Simulation summary

D019 MoCo₃ (P6₃/mmc), Ge(Co) center, 1 of 18 replaced
functional: PET-OMat-S (machine-learned potential)
substitution energy: 0.24 eV

EuCu₃Mn₄O₁₂ (Im-3), Bi(Mn) center, 1 of 8 replaced
functional: DFT-r2SCAN
remark: not the ground state; doubtful
substitution energy: 4.20 eV

MnCo2Ge (Fm-3m), Sb substituting for Mn, 1 in 8
functional: PET-OMat-S (machine-learned potential)
substitution energy: 2.02 eV

HfNb₂Mo₃ (P4/mmm), Ti(Nb) center, 1 of 8 replaced
functional: DFT-HSE06
remark: doubtful: it includes the strain energy of another functional's geometry
substitution energy: 0.41 eV

Ti₄Pt₃ (R-3), Mo(Ti) center (site 2 of 3), 1 of 16 replaced
functional: DFT-PBEsol
substitution energy: 0.23 eV

ordered InP₀.₅As₀.₅ (P4/mmm), Sb(As) center, 1 of 8 replaced
functional: BEEF-vdW
remark: doubtful: it includes the strain energy of another functional's geometry
substitution energy: 0.41 eV

γ-Y₂Si₂O₇ (P2₁/c), Ga(Si) center, 1 of 8 replaced
functional: DFT-PBEsol
substitution energy: 5.88 eV

AgCuPS4 (I-4), Ge substituting for P, 1 in 5
functional: DFT-HSE06
remark: doubtful: it includes the strain energy of another functional's geometry
substitution energy: 1.09 eV

Y₃CuSiS₇ (P6₃), As(S) center (site 2 of 3), 1 of 14 replaced
functional: DFT-HSE06
substitution energy: 2.88 eV

Sr₂TiPtO₆ (I4/m), Ga(Pt) center, 1 of 4 replaced
functional: MACE-MPA-0 (machine-learned potential)
substitution energy: -3.22 eV

CdI2-type SiS2 (P-3m1), Au substituting for Si, 1 in 9
functional: r2SCAN+D3(BJ)
substitution energy: 2.83 eV

Pt₉CuZn₂ (P4/mmm), Li(Zn) center, 1 of 8 replaced
functional: PET-MAD-S 1.6 (machine-learned potential)
substitution energy: -0.26 eV